At the DD-PBE0 on HSE06 geometries level, the V_O–Mg_In center in bixbyite In2O3 (Ia-3) (charge +2, spin 1/2, on the In site with 6 O at a mean 2.19 Å, about C1 symmetry, nucleus: In with 6 O at 2.12 to 2.36 Å, 4.62 Å from the atom with the most spin) (remark: the isotropic part lacks core polarization) shows an A_iso(¹¹⁵In) of -115 MHz and an anisotropic ¹¹⁵In hyperfine interaction constant b (A∥ = a + 2b) of 3.38 MHz.
According to HSE06, the V_In–Ga_Zn center in InGaZnO4 (P2/m) (Ga and Zn ordered in rows, charge -1, spin 1/2, on the In site with 6 O at a mean 2.19 Å, about Cs symmetry, nucleus: In with 6 O at 2.10 to 2.27 Å, 2.22 Å from the atom with the most spin, mean of 2 alike) (remark: the isotropic part lacks core polarization) has an A_iso(¹¹⁵In) of -78.6 MHz and an anisotropic ¹¹⁵In hyperfine interaction constant b (A∥ = a + 2b) of -2.13 MHz.